Calculations on the gas-phase dissociative electron attachment e⁻ + GaH3(NH3) → GaH2(NH3) + H⁻ with CCSD(T)//ωB97X-D3(BJ) (remark: not checked against measurements) yield a 0 K thermochemical limit for the reaction of 2.85 eV.